DFT results

With DFT (r2SCAN), we obtain for YCoAl4 (Pmma) a ⟨q_Bader⟩(Y) of 1.51 e, a ⟨q_Bader⟩(Co) of -4.47 e and a ⟨q_Bader⟩(Al) of 0.74 e.